SnSiO4 (space group Cmmm) | PBE | bulk modulus B 222 GPa
CoAg (space group P-6m2), (11-20) surface, 5.3 Å film | PBEsol | mean NN distance 2.400 Å | slab thickness between the outermost nuclei 4.256 Å | closest atom–atom distance 2.188 Å